compound  space group  system  functional  remark  result
Ir₃Y₂LaMg₃  #38  (010) face, d_slab = 18.8 Å  r²SCAN+SOC  -  density of states within about 0.2 eV of the Fermi level 0.435 states/eV per atom
In5Sn2Bi4  P2/m  (001) surface, 11.0 Å film  DFT (PBEsol)  doubtful  density of states within about 0.2 eV of the Fermi level 0.478 states/eV per atom
CuAu₅  #38  -  HSE06 hybrid DFT  -  density of states within about 0.2 eV of the Fermi level 0.249 states/eV per atom
ZnLa₂Ca  #71  (001) face, d_slab = 18.4 Å  HSE06 hybrid DFT  -  density of states within about 0.2 eV of the Fermi level 1.002 states/eV per atom
GaTi₂N  -  thin film exposing the (112̄0) face, around 9 Å in thickness, indices relative to the ordered structure's axes, outermost Ti exchanged for Zr  HSE06 hybrid DFT  -  density of states within about 0.2 eV of the Fermi level 0.391 states/eV per atom; spin polarisation near the Fermi level 8.45 %; largest spin moment on one atom 0.107 μB
La2PtSi2  C2/m  (010) surface, 4.3 Å film  DFT (PBEsol)  -  density of states within about 0.2 eV of the Fermi level 0.776 states/eV per atom
Ti6Bi2N  P-3m1  (0001) surface, 19.2 Å film  HSE06 hybrid DFT  -  density of states within about 0.2 eV of the Fermi level 0.706 states/eV per atom
Sc₃O  #167  (101̄0) face, d_slab = 4.8 Å  DFT-LDA  -  density of states within about 0.2 eV of the Fermi level 1.416 states/eV per atom